Simulation summary

[DFT (PBEsol)] OsRb₂F₂Br₄ (C2/m), substitutional gallium on the osmium site, 1-in-4 replacement: total spin magnetic moment of the cell = 7 μB, largest local magnetic moment (spin contribution) = 1.220 μB
[HISS] ReW₃S₄Se₄ (Pmm2), substitutional tellurium on the selenium site (site 2 of 2), 1-in-8 replacement: total spin magnetic moment of the cell = 1.556 μB, largest local magnetic moment (spin contribution) = 0.635 μB
[vdW-DF2] ZnMg₃O₄ (Imm2), neutral zinc vacancy defect, 32-atom supercell (remark: doubtful: the moment doesn't fit the electron count, so bands are partly filled on this k-mesh): total spin magnetic moment of the cell = 1.853 μB, largest local magnetic moment (spin contribution) = 0.232 μB
[DFT-LDA] ferric arsenate (C2), substitutional cobalt on the iron site, 1-in-4 replacement: total spin magnetic moment of the cell = 1 μB, largest local magnetic moment (spin contribution) = 3.991 μB
[TASK] MoMg₃N₄ (Pmn2₁), substitutional silver on the magnesium site (site 1 of 2), 1-in-12 replacement: total spin magnetic moment of the cell = 1 μB, largest local magnetic moment (spin contribution) = 0.251 μB
[hybrid DFT (HSE06)] Mg2Mo3O8 (P63mc), Mn substituting for Mg (4-fold site), 1 in 4: total spin magnetic moment of the cell = 5 μB
[r2SCAN+rVV10] LiCaGaN2 (P21/c), Co substituting for Li, 12.5% Co: total spin magnetic moment of the cell = 2 μB, largest local magnetic moment (spin contribution) = 1.777 μB
[MS-PBEl] FePtPdCu (I-4m2), Pb substituting for Pd, 1 in 8 (remark: doubtful): total spin magnetic moment of the cell = 30.76 μB
[DFT (r2SCAN)] LaLuSc2Se6 (P3m1), neutral Sc vacancy (site 2 of 2), 30-atom cell: total spin magnetic moment of the cell = 2.938 μB, largest local magnetic moment (spin contribution) = 0.308 μB
[TM] high-pressure clinoenstatite (magnesium metasilicate), substitutional hydrogen on the oxygen site (4-fold site), 1-in-24 replacement: total spin magnetic moment of the cell = 1 μB, largest local magnetic moment (spin contribution) = 0.251 μB
[HSEsol] Mn₂LaBaS₅ (P4/mmm), neutral sulfur on the manganese site, 36-atom supercell (remark: not the ground state): total spin magnetic moment of the cell = 27 μB, largest local magnetic moment (spin contribution) = 4.179 μB
[DFT-LDA] Cu₂Ti (Fd3̄m), substitutional tantalum on the titanium site, 1-in-8 replacement (remark: doubtful): total spin magnetic moment of the cell = 11.81 μB
[DFT (PBEsol)] strontium peroxide (Cmcm), substitutional bismuth on the strontium site, 1-in-12 replacement: total spin magnetic moment of the cell = 1 μB, largest local magnetic moment (spin contribution) = 0.265 μB
[DFT-LDA] CuFeI4 (C2), Mn substituting for Fe, 1 in 6: total spin magnetic moment of the cell = 1 μB, largest local magnetic moment (spin contribution) = 3.958 μB
[DFT (r2SCAN)] lanthanum vanadate (P2₁/c), substitutional gadolinium on the vanadium site, 1-in-4 replacement: total spin magnetic moment of the cell = 5 μB, largest local magnetic moment (spin contribution) = 6.609 μB
[r2SCAN+D3(BJ)-ATM] wurtzite-stannite copper zinc germanium sulfide (Pmn2₁), substitutional vanadium on the zinc site, 1-in-4 replacement: total spin magnetic moment of the cell = 3 μB, largest local magnetic moment (spin contribution) = 2.359 μB
[HISS] CuMoO4-III (P-1), Cl substituting for O (next to 1 Cu and 2 Mo), 6.25% Cl (remark: not the ground state): total spin magnetic moment of the cell = 3 μB
[DFT (PBEsol)] V₄SrO₁₀ (P1̄), substitutional nickel on the vanadium site (site 3 of 4), 1-in-8 replacement (remark: doubtful: the moment doesn't fit the electron count, so bands are partly filled on this k-mesh): total spin magnetic moment of the cell = 4.224 μB, largest local magnetic moment (spin contribution) = 1.522 μB
[DFT (r2SCAN)] Cd3SSe2 (P3m1), P substituting for Se (site 2 of 4), 8.33% P (remark: doubtful: the moment doesn't fit the electron count, so bands are partly filled on this k-mesh): total spin magnetic moment of the cell = 0.556 μB, largest local magnetic moment (spin contribution) = 0.103 μB
[r2SCAN+rVV10] TaCsP₂O₈ (C2/m), substitutional silicon on the phosphorus site, 1-in-6 replacement: total spin magnetic moment of the cell = 1 μB, largest local magnetic moment (spin contribution) = 0.707 μB
[DFT-LDA] SnCd₂Br₆ (C2/m), neutral bromine vacancy defect (next to 1 Cd and 2 Sn), 36-atom supercell: total spin magnetic moment of the cell = 1 μB, largest local magnetic moment (spin contribution) = 0.293 μB
[r2SCAN-L] beta-silicon nitride, substitutional niobium on the silicon site, Nb doping level: 4.17%: total spin magnetic moment of the cell = 1 μB
[PBEsol+SOC] NbTaAl₂O₈ (C2), neutral tantalum on the aluminum site (site 1 of 2), 24-atom supercell (remark: doubtful: the moment doesn't fit the electron count, so bands are partly filled on this k-mesh): total spin magnetic moment of the cell = 1.089 μB, largest local magnetic moment (spin contribution) = 0.539 μB, maximum on-site orbital magnetic moment (absolute value) = 0.025 μB
[hybrid DFT (HSE06)] cubic potassium bismuthide (Fm3̄m), neutral bismuth vacancy defect, 32-atom supercell: total spin magnetic moment of the cell = 1 μB, largest local magnetic moment (spin contribution) = 0.012 μB